HSE06 on r2SCAN geometries run on amorphous 2:1:2 indium-gallium-zinc oxide, O vacancy holding one H (charge 0; as H on metal; the missing O was bonded to 1 In, 1 Ga and 1 Zn; nearest metals Ga at 1.8 Å, Zn at 1.9 Å, In at 2.7 Å, Zn at 3.0 Å and Zn at 3.3 Å) (remark: not checked against measurements; a learned potential made the glass; it may ionize in a larger cell; this form is never the stable one in HSE06) finished: standard deviation σ of the entire In, Ga and H hyperfine pattern in ESR = 718.4 mT, rms EPR linewidth ΔB_rms (whole pattern, In, Ga and H hyperfine structure, top-contributing nucleus left out) = 22.0 mT, spin participation ratio (as a fraction of a cell of about 160 atoms) = 0.025
transition-state theory on optB88-vdW//r2SCAN+rVV10 run on clean Cu(111) surface, Hf(NO3)4 adsorbed on a full inhibitor layer of butanethiol (bound by BuSH → C4H9S* + ½ H2; 6.1 per nm²), 1.48 nm² supercell (remark: not checked against measurements; with estimated vibrations) finished: Arrhenius activation energy of molecular desorption at 250 °C = 0.78 eV, lg(k_des/s⁻¹), molecular desorption, T = 150 °C = 8.3, lg(k_des/s⁻¹), molecular desorption, T = 250 °C = 10.1, lg(k_des/s⁻¹), molecular desorption, T = 350 °C = 11.3
r2SCAN+rVV10 run on Sr-substituted polar orthorhombic ZrO2 with Sr on 3.12% of cation sites and 1.56% of the O sites vacant to compensate it, uniform cation-plane-crossing switching path through Pbcm (oxygen crosses), (111) film, ε_biax = 0%, one quasirandom Zr31SrO63 cell finished: transition-state cell volume normalized per cation site = 33.57 Å³, computed bandgap energy (at the transition state) = 3.81 eV
RPBE run on Si dangling bond (backed by three Si) near the interface of HfO2/SiO2 on Si(001) (model 2), 0.6 Å into the Si from interface 1, the upper (001) face of Si against SiO2, total charge 0, reaction: Si• + H2 → Si-H + H (remark: one path at one site in one model; the same calculation in HSE06 missed its lab check) finished: forward energy barrier = 1.28 eV
r2SCAN on r2SCAN+rVV10 geometries run on t-HfO2 (001) slab in vacuum (P42/nmc, 6 cation layers), indexed with a = 3.6 Å, b = 3.6 Å, c = 5.2 Å, coverage of 2 HF per 25 Å² on each surface (remark: not checked against measurements; it may have no barrier to the lower form; sensitive to the arrangement of H; only metastable) finished: absolute vacuum-level difference between the two surfaces = 0.02 eV
HSE06 hybrid DFT run on single Mo vacancy in a freestanding 2H-MoSe2 monolayer (remark: such values missed their lab check) finished: charge-state transition level (−/2−) referenced to the VBM = 1.98 eV, charge-state transition level (−/2−) under the CBM = -0.01 eV, vacuum-referenced (-1/-2) charge transition level = -3.74 eV
optB88-vdW//rev-vdW-DF2 run on cyclo[C(CH2CH3)CH2CH2CHCH] adsorbed on Al/Co-terminated CoAl(110) (remark: the same calculation in rev-vdW-DF2 missed its lab check) finished: formation energy relative to CH4(g) and H2(g) = 5.13 eV
rev-vdW-DF2 run on vdW heterojunction of 1L SnS2 on 1L GaSe with antiparallel AbbA-AcB stacking order, anion positions in capital letters, lowest plane first, strained to remove the lattice mismatch (remark: not checked against measurements) finished: dipole potential step (upper vacuum relative to lower vacuum) = -42.5 mV
LAK on r2SCAN geometries run on Ga2O3 with an amorphous structure, O atom (bonded to 3 Ga; 3.62 Å from the defect) at interstitial H (charge -1; as a hydroxyl; nearest metals Ga at 2.4 Å, Ga at 2.4 Å, Ga at 2.8 Å, Ga at 3.0 Å and Ga at 3.3 Å) (remark: such values missed their lab check; a learned potential made the glass; metals trap two of the electrons, and in HSE06 such forms are almost never as stable as charge +1; includes a lasting rearrangement of the glass) finished: nuclear quadrupole coupling constant C_Q of ¹⁷O = 5.39 MHz
r2SCAN meta-GGA run on amorphous 1:4:1 indium-gallium-zinc oxide, O atom (bonded to 2 In and 1 Ga; 3.35 Å from the defect) at an O vacancy holding one H (charge -1; as H on metal; the missing O was bonded to 1 In and 2 Ga; nearest metals Ga at 1.5 Å, In at 1.6 Å, Ga at 2.3 Å, Ga at 3.3 Å and Zn at 3.6 Å) (remark: such values missed their lab check; a learned potential made the glass; metals trap two of the electrons, and in HSE06 such forms are almost never as stable as charge +1) finished: nuclear quadrupole coupling constant C_Q of ¹⁷O = 5.67 MHz, EFG asymmetry parameter η = 0.60
ωB97M-V//ωB97X-D3(BJ) run on gas-phase dissociation GeMe2(SiH3) → GeMe(SiH3) + CH3 (remark: not checked against measurements) finished: bond strength (BDE, 0 K) = 2.20 eV
LAK on r2SCAN geometries run on Ta-substituted InGaZnO4 (R3m, 25% of the In sublattice, 3.1×10²¹ cm⁻³), Ga and Zn on separate crystal planes, periodically arranged neutral dopants, cell fixed to the undoped r2SCAN one, spin-orbit interaction omitted (remark: not checked against measurements) finished: electron Fermi energy (E_F − E_c) from the unperturbed host band structure at the same carrier concentration = 1.952 eV, Fermi-level density of states N(E_F) for the same number of electrons in rigid host bands = 3.4e+21 per eV per cm³
r2SCAN-D4//ωB97X-D3(BJ) run on dissociative electron ionisation of an isolated C2H molecule giving neutral CH, C⁺ and 2 outgoing electrons, parent molecule: ethynyl radical (remark: not checked against measurements) finished: thermodynamic energy threshold E_thr at 0 K = 19.45 eV
HSE06 on r2SCAN geometries run on amorphous 4:1:1 indium-gallium-zinc oxide, In atom (with a share of the trapped electrons; neighbours O at 2.08, 2.15 and 2.16 Å; nearest metal Zn at 2.74 Å; 1.78 Å from the defect) at an O vacancy holding one H (charge -1; as H on metal; the missing O was bonded to 1 In and 2 Ga; nearest metals Zn at 1.7 Å, In at 1.8 Å, In at 2.3 Å, In at 2.4 Å and Ga at 3.5 Å) (remark: such values missed their lab check, which had only other elements; a learned potential made the glass; metals trap two of the electrons, and in HSE06 such forms are almost never as stable as charge +1) finished: ¹¹⁵In nuclear quadrupole coupling constant (C_Q) = -323 MHz, EFG asymmetry parameter η = 0.54
r2SCAN meta-GGA run on InGaZnO4 with an amorphous structure, O atom (bonded to 1 In, 1 Ga and 2 Zn; to 1 Ga and 2 Zn without the defect; 2.64 Å from the defect) at an O vacancy holding two H (charge 0; as two H on metals; the missing O was bonded to 3 In and 1 Zn; nearest metals Zn at 1.9 Å, In at 2.2 Å, In at 2.2 Å, In at 2.3 Å and Zn at 3.0 Å) (remark: such values missed their lab check; a learned potential made the glass) finished: nuclear quadrupole coupling constant C_Q of ¹⁷O = -1.52 MHz, EFG asymmetry parameter η = 0.68
r2SCAN-D4//ωB97X-D3(BJ) run on the gas-phase abstraction Al(CH3CH(CH3)O)(CH3)2 + OH → Al(CH3C(CH3)O)(CH3)2 + H2O finished: H(products) − H(reactants) at 298 K = -115.5 kJ/mol
BEEF-vdW on rev-vdW-DF2 geometries run on clean Cu2O(111), ordered monolayer of the carboxylic acid C13H26O2 (R-COOH → RCOO* + H*, R = dodecyl, H* on a surface anion), molecular coverage 4.84 nm⁻², 3 per periodic cell (remark: not checked against measurements; a non-stoichiometric surface may be more stable; not every molecule is bonded to the surface; protons moved, so the layer isn't quite the equation's product; includes a rearrangement of the surface) finished: SAM formation energy per molecule vs the unfunctionalized surface and gas-phase precursor (negative if exothermic) = -1.72 eV
PW6B95-D3(BJ)//ωB97X-D3(BJ) run on post-reaction complex of the silylation SnCl2 + SiH4 → Sn(SiH3)Cl + HCl in the gas phase, singlet spin state (remark: not checked against measurements) finished: enthalpy at 298 K with respect to the infinitely separated reactants = 104.7 kJ/mol
optB88-vdW//rev-vdW-DF2 run on dissociation of adsorbed CH3C(CH)OH into adsorbed CH3C(C)OH and H on Rh(211) (remark: the same calculation in rev-vdW-DF2 missed its lab check) finished: forward barrier E_a,fwd, referenced to the adsorbed reactant = 0.59 eV
r2SCAN molecular dynamics run on clean W(100) surface, one impact of a neutral 15 eV He atom, incidence ⊥ surface, top-layer W 0.90 Å off the incident axis, another W 1.31 Å off it at depth 1.5 Å, slab T = 0 K, depth from the top host atom (+ below, − above) (remark: one trajectory, not a mean) finished: ΔE_pot at 81.8 fs = 0.61 eV
harmonic transition-state theory on r2SCAN+rVV10//rev-vdW-DF2 run on dissociation of adsorbed CH2ICHO into adsorbed CH2ICH and O on Ru(0001) (remark: the same calculation in rev-vdW-DF2 missed its lab check on barriers; further bonds break past the saddle) finished: log10 of the forward rate constant in s⁻¹ at 200 °C = -3.4, log10 of the forward rate constant in s⁻¹ at 300 °C = -0.5, log10 of the forward rate constant in s⁻¹ at 400 °C = 1.6, log10 of the backward rate constant in site⁻¹ s⁻¹ at 300 °C and unit coverages = -10.6, log10 γ at 300 °C, γ = reaction probability per gas-surface collision = 0.0
HSE06 on r2SCAN+rVV10 geometries run on Ca-substituted polar orthorhombic ZrO2 with Ca on 3.12% of cation sites and 1.56% of the O sites vacant to compensate it, (001) film, -3% biaxial strain, Zr31CaO63 SQS cell, homogeneous polarization switching via the tetragonal phase (remark: not checked against measurements) finished: polarization reversal barrier = 33.8 meV per formula unit
r2SCAN meta-GGA run on rutile SnO2 (#136), substitutional rhenium on the tin site finished: nearest-neighbor Re-O distance (charge state +2) = 1.91 Å, Δr(Re) from the lattice site, q = +2 = 0.00 Å, nearest-neighbor Re-O distance (charge state +1) = 1.96 Å, Δr(Re) from the lattice site, q = +1 = 0.00 Å, nearest-neighbor Re-O distance (charge state 0) = 2.04 Å, Δr(Re) from the lattice site, q = 0 = 0.00 Å
ωB97M(2)//PBE0-D3(BJ) run on the gas-phase reaction AlH2(MeCp) → AlH + cyclo[C(CH3)CHCH2CHCH] (remark: not checked against measurements) finished: 298 K enthalpy of reaction = 199.3 kJ/mol
r2SCAN + Boltzmann transport with a constant mean free path run on PbAu2P2 (#63), relaxed using the r2SCAN functional, a the shortest axis and b the longest (remark: this method missed its lab check; the bands' parts of the mean Hall coefficient nearly cancel, so unequal scattering could change even its sign) finished: ordinary Hall effect (OHE) coefficient in a weak a-axis magnetic field at 295 K (negative for electrons) = 2.29 ×10⁻¹⁰ m³/C, low-field Hall coefficient R_0 for H ∥ b at T = 295 K = -0.387 ×10⁻¹⁰ m³/C, low-field ordinary Hall coefficient R_H at 295 K for B ∥ c = 1.38 ×10⁻¹⁰ m³/C, 295 K ordinary Hall coeff. (low field, avg. over directions, − for electrons, + for holes) = 1.09 ×10⁻¹⁰ m³/C
DD-r2SCAN run on diamond cubic Si (#227), antimony–vacancy pair, total spin moment of 0 μB in the +1 charge state and 1 μB in the 0 charge state (remark: the spin is unsure; such barriers missed their lab check, and real ones can be far lower) finished: hole capture barrier E_b (classical, CCD, initial charge state q = 0) = 0.01 eV, Marcus barrier height for hole trapping at the defect with charge 0 = 0.01 eV
r2SCAN+rVV10 run on clean Si(001)-2×1 with one C atom at the nearest top-layer site of the same type, not bonded to the site, reaction Si2H6(g) → Si2H5* + H* (dissociative adsorption) at the two atoms of one dimer (bare Si and bare Si), 2.36 nm² surface cell finished: TS distance between the two Si atoms that become bonded = 2.83 Å, R(H-Si) in the transition-state geometry, new bond = 1.60 Å, R(Si-H) in the transition-state geometry, bond broken = 1.73 Å, lower bound on the imaginary mode frequency at the first-order saddle point = 125 cm^-1
r2SCAN molecular dynamics run on rearranged form of amorphous SiO2 with F, one impact of a neutral 15 eV Ar atom, incident along the normal, on a line that passes 0.56 Å from F 1.4 Å below the top and 0.92 Å from Si 2.3 Å below the top, slab at 0 K (remark: the total energy wasn't well conserved; one trajectory, not a mean; a learned potential made the glass) finished: kinetic energy of the remaining atoms at the end of the simulation (695 fs) = 2.08 eV, final potential energy gain after 695 fs = 2.37 eV, heat carried away to the surrounding material via damping during the entire 695 fs simulation = 11.04 eV
HSE06 on r2SCAN geometries run on Ge (#227), interstitial hydrogen atom at a 30° Shockley partial dislocation, Burgers vector 1/6⟨112⟩, line along ⟨110⟩, glide plane (111), core structure: glide set, with its core atoms paired along the line, one defect per 16.1 Å of line (remark: the same calculation in r2SCAN missed its lab check in Si; an electronic state is unsure) finished: defect–dislocation binding energy at midgap E_F, q = -1 at the core and q = +1 in the bulk, positive for attraction = 0.70 eV, binding energy to the dislocation in charge state +1 (positive = attractive) = 0.62 eV, binding energy to the dislocation in charge state -1 (positive = attractive) = 0.86 eV
LAK ΔSCF on r2SCAN geometries run on HfO2 (monoclinic, (010) orientation) between TiN(001) electrode layers, Ti atom (bonded to 5 N at 2.05 to 2.13 Å and 1 O at 2.12 Å; bonded to the added O; 2.2 Å into the electrode from the electrode's outer plane) at O on N's site (in the electrode's outer plane) in a stack (remark: atoms' shifts narrowly missed their lab check; one small model of the interface; the stack has a lower, rebuilt form) finished: titanium 2p3/2 photoelectron binding energy E_b below the Fermi level, calibrated to one experimental reference line = 454.84 eV, Ti 2p core-level shift relative to the mean binding energy inside the defect-free electrode = -0.12 eV
r2SCAN on r2SCAN+rVV10 geometries run on pristine RuAl(110), N atom (bonded to 2 H and C, and to Ru of the surface) of intact adsorbed MeNH2, adsorption density 1.00 nm⁻² finished: ground-state q_Bader(N) = -1.14 e, Bader charge of N with the core hole (hole charge included) = -1.26 e, number of electrons gained by the adsorbate on core-hole formation from Bader analysis, which overestimates the charge transfer = 0.43
binary-encounter-Bethe (BEB) theory on Hartree-Fock orbitals with an ωB97M-V threshold run on gaseous Hf(NMe2)2, name: bis(dimethylamido)hafnium (remark: not checked against measurements; Hartree-Fock's electronic state may differ from DFT's) finished: rate coefficient for ionization by electron impact (Maxwell–Boltzmann distribution, k_BT_e = 2 eV) = 3e-15 m³/s, rate coefficient for ionization by electron impact (Maxwell–Boltzmann distribution, k_BT_e = 3 eV) = 1.2e-14 m³/s, rate coefficient for ionization by electron impact (Maxwell–Boltzmann distribution, k_BT_e = 5 eV) = 4.8e-14 m³/s, rate coefficient for ionization by electron impact (Maxwell–Boltzmann distribution, k_BT_e = 10 eV) = 1.8e-13 m³/s